Calculated properties

* Br4 I2 Rb2 Se1 (space group #12): PBEsol E_form -1.0 eV atom⁻¹